beta-Si₃N₄; HSE06@PBE; theoretical VBM–CBM gap: 5.72 eV [measured: Si3N4 (amorphous): band gap 5.0 eV (approximate value)]
ScAlB₂N₄ [P3m1, no. 156]; HSEsol; theoretical VBM–CBM gap: 3.05 eV
Sn₂Ge₃SSe₄ [Cm, no. 8], under biaxial strain of +1% in the (001) plane; HSE06@PBE; theoretical VBM–CBM gap: 0.28 eV
Ta₃Nb₂VN₆ [Pm, no. 6]; rVV10; theoretical VBM–CBM gap: 0.00 eV
LaYCo₄P₄ [C2/m, no. 12], under biaxial strain of +2% in the (001) plane; PBE; theoretical VBM–CBM gap: 0.00 eV
PbAu₂Se₄ [I4₁/a, no. 88]; PBEsol; theoretical VBM–CBM gap: 0.00 eV
WCrN₂ [P3m1, no. 156]; HSEsol; theoretical VBM–CBM gap: 0.00 eV
CuZr [Cm, no. 8], under biaxial strain of -0.5% in the (001) plane; PBEsol; theoretical VBM–CBM gap: 0.00 eV